Q: What does r²SCAN give for a neutral Cu vacancy defect in orthorhombic CuHf2Si4 (space group Cmcm, No. 63) (Cu-rich limit)?
A: The E_f is 1.3 eV.

Task: estimate the r2SCAN+U result for a neutral O vacancy defect in rhombohedral BaNi2O8P2 (space group R-3, No. 148) (Wyckoff 6c, x = 0, y = 0, z = 0.36, oxygen-rich).
Answer: E_f 4.8 eV

Q: What does r²SCAN give for a neutral N vacancy in Al8C3N4 (space group R-3m) (site 6c at 0 0 0.1, N-rich)?
A: The E_f is 4.4 eV.

Task: estimate the r²SCAN result for a randomly substituted solid solution of TaIr2.25Co0.75 (space group Pm-3m, No. 221).
Answer: enthalpy of mixing 11.8 meV per atom, symmetric Margules parameter W 0.084 eV per shared site, net magnetic spin moment μ_spin 0.17 Bohr magnetons per atom, theoretical density 19.17 g/cc and relative excess volume V^E/V_Vegard 1.6 %

Q: What does r²SCAN give for a (010)-oriented surface of orthorhombic Al2AuTi3 (space group Cmmm, No. 65) (Ti-terminated, with Al beneath)?
A: The E_surf is 1.8 J/m².

Task: estimate the r2SCAN+rVV10 result for a (001)-oriented surface of monoclinic AgBiSe3Sr (space group P2_1/m, No. 11) (Se-terminated, with BiSe beneath).
Answer: mean in-plane tensile surface stress 1.4 N/m

Task: estimate the HSE result for Mg incorporated on the Y sublattice in orthorhombic Ba2GaTe5Y (space group Cmc2_1, No. 36) (remark: further charges may be stable).
Answer: E(+/-) - E_VBM 0.21 eV and E_CBM - E(+/-) 0.87 eV

Task: estimate the r²SCAN result for B on Si's site next to O on N's site in beta-Si3N4 (space group P63/m).
Answer: metastable acceptor ionization energy (0/-) 4.89 eV and metastable E(-/2-) - E_VBM 4.06 eV

Q: What does r2SCAN+rVV10 give for USbTe (space group P4/nmm)?
A: The formation enthalpy is -0.9 eV/atom.

Q: What does HSE give for a complex of antisite B on the N sublattice and a N vacancy defect in h-BN (space group P6_3/mmc, No. 194)?
A: The total magnetic moment in charge state +1 is 0 Bohr magnetons and the total magnetic moment in charge state 0 is 1 Bohr magnetons.

Task: estimate the r²SCAN result for a (110)-oriented surface of orthorhombic MgN2Si (MgN-terminated, with Mg beneath).
Answer: change in distance of the outermost N atoms from the slab midplane on relaxation 0.11 angstrom and change in distance of the outermost Mg atoms from the slab midplane on relaxation 0.13 angstrom

Q: What does HSE give for N incorporated on the S sublattice in triclinic In2S2Se2Zn (space group P1, No. 1) (crystallographic site 1a located at 0.35, 0.37, 0.25)?
A: The acceptor ionization energy (0/-) is 1.13 eV and the E_CBM - E(0/-) is 1.05 eV.

Task: estimate the r2SCAN with HSE06 band edges result for antisite As on the Se sublattice in monoclinic AsLiSe2 (space group Cc, No. 9) (Wyckoff position 4a at (0.26, 0.29, 0.28), chemical potentials most favourable to the defect).
Answer: charge-state +3 formation energy (EF at the VB maximum) 0.99 eV, charge-state +2 formation energy (EF at the VB maximum) 1.13 eV, charge-state +1 formation energy (EF at the VB maximum) 1.03 eV and charge-state -1 formation energy (EF at the VB maximum) 1.41 eV

Task: estimate the HSE result for interstitial vanadium diffusion in bixbyite In2O3 (q=+5) (remark: this method missed its lab check).
Answer: 3D migration barrier 1.62 eV

Task: estimate the r²SCAN result for a (101)-oriented surface of tetragonal IrLiSn4 (space group I4/mcm, No. 140) (Sn-terminated, with Ir beneath).
Answer: work function 4.5 eV

Q: What does RPA+ on r2SCAN's orbitals give for Ga migration by the vacancy mechanism in Al2O3 (θ-phase, on Al's site, paired with a vacancy of Al, charge -3) (remark: this method missed its lab check)?
A: The migration barrier along [0 1 0] is 2.59 eV.

Task: estimate the r2SCAN with HSE06 band edges result for Al incorporated on the Zn sublattice in orthorhombic F2O3WZn (space group Cmcm, No. 63) (optimal growth conditions for forming the defect) (remark: further charges may be stable).
Answer: defect formation enthalpy with the Fermi energy at midgap -0.77 eV

Q: What does r2SCAN with HSE06 band edges give for a Na vacancy defect in monoclinic BNa3P2 (space group P2_1/c, No. 14) (4e site at (0.22, 0.03, 0.39), most favorable growth conditions for the defect) (remark: further charges may be stable)?
A: The charge-state 0 formation energy (EF at the VB maximum) is 1.77 eV and the charge-state -1 formation energy (EF at the VB maximum) is 2.26 eV.

Q: What does r²SCAN give for Cl on O's site next to N on O's site in Cu2O (space group Pn-3m) (remark: Cl_O–N_O(-1) has rearranged away from the named sites; Cl_O–N_O can rearrange into a lower defect)?
A: The binding energy of the complex for Cl_{O}[0] + N_{O}[-] ⇌ (Cl_{O}–N_{O})[-] (positive means attraction) is 0.49 eV.

Q: What does r2SCAN+rVV10 give for the (110) surface of rock-salt YBi (space group Fm-3m) (ending in YBi over YBi)?
A: The work function is 3.9 eV.

Q: What does r²SCAN give for the (201) surface of ScSe2 (space group C2/m) (ending in Se over Se and Sc, from the bulk band edges)?
A: The electron affinity (EA) is 5.5 eV.

Task: estimate the DD-RSH-CAM result for interstitial H in orthorhombic Ca2O4Sn (space group Pbam, No. 55).
Answer: E(+/-) - E_VBM 4.76 eV and E_CBM - E(+/-) 1.19 eV

Q: What does r2SCAN with HSE06 band edges give for In on Zn's site in alpha-ZnP2O6 (space group C2/c) (in the growth that favours it most) (remark: further charges may be stable)?
A: The defect formation enthalpy with the Fermi energy at midgap is 0.17 eV.

Task: estimate the PBE0 result for a complex of Ba incorporated on the Hf sublattice and W incorporated on the Hf sublattice in monoclinic HfO2 (space group P2_1/c, No. 14) (remark: the host may rearrange around Ba_Hf–W_Hf(+2); the host may rearrange around Ba_Hf–W_Hf(+3)).
Answer: E(3+/2+) - E_VBM 0.71 eV